Calculated properties

NbPd2 (Immm, No. 71), P = 4 GPa
functional: TM
mean atomic volume: 15.1 Å^3/atom

HfCoNiSi2 (I-4m2, No. 119)
functional: HSE12
mean atomic volume: 13.5 Å^3/atom

Ni2In2Sb (P-3m1)
functional: r2SCAN meta-GGA
mean atomic volume: 18.0 Å^3/atom

NaLiZnS2 (P3m1, No. 156)
functional: HSE06 hybrid DFT
mean atomic volume: 18.4 Å^3/atom